Computed values

With r²SCAN, we obtain for LaZnSi (space group I-4m2, no. 119) a lattice constant a of 4.292 Å, a lattice constant c of 14.58 Å, a density of 5.747 g/cm³, a mean distance to the nearest neighbour of 2.696 Å and a shortest distance between two atoms of 2.383 Å.

Calculations on Zn_Cd (site 2 of 3) in ordered Mg0.125Cd0.875O (space group P3m1, no. 156) (1 in 21) with r²SCAN yield a substitution energy of -0.71 eV.

With r²SCAN+rVV10, we obtain for Ti3Ru2 (space group P4/mmm, no. 123) a calculated band gap of 0.00 eV.

With r²SCAN+D3(BJ), we obtain for Rb2In2As2O (space group C2/m, no. 12) (remark: doubtful) a hole mass (harmonic mean over directions) of 0.480 m_e.

Calculations on Ca2Cu2CoO2S2 (space group I4/mmm) with HSE06 (remark: doubtful) yield a magnetic moment of 0.33 μB/atom.

With LDA, we obtain for a film, in (010) orientation, of ordered Mg0.5Hg0.5S (about 9 Å thick (on the ordered crystal's own axes), with Zn for the outermost Hg) an ionization potential of 6.15 eV.

Calculations on neutral V_Si (site 3 of 8) in Sn3Si8C3 (space group Cm, no. 8) (42-atom cell) with v2-sregTM yield a density of states within about 0.4 eV of the Fermi level of 0.239 states/eV per atom.

Calculations on the (110) face of MgScCu2 (space group Fm-3m, no. 225) (4.5 Å film) with PET-OMat-S (machine-learned potential) yield a surface energy of 1.15 J/m2.

With vdW-DF-C09, we obtain for the (110) face of HfPdCu (space group P4/mmm, no. 123) (4.7 Å film) a density of states within about 0.2 eV of the Fermi level of 0.626 states/eV per atom.

With GGA-PBEsol, we obtain for neutral v_Ga in VCuGa2 (space group P4/mmm, no. 123) (32-atom cell) a density of states within about 0.4 eV of the Fermi level of 0.472 states/eV per atom.

With HSE06, we obtain for Ga3AlB4N8 (space group Cm, no. 8) a calculated widest gap near the Fermi level of 3.534 eV and a calculated gap between filled and empty levels of 3.534 eV.

Calculations on neutral antisite Th on the Ba sublattice in BaThP2O8 (space group C2/c, monoclinic) (48-atom supercell, elemental reference states) with optB86b-vdW (remark: doubtful: it includes the strain energy of another functional's geometry) yield a formation energy of 5.40 eV.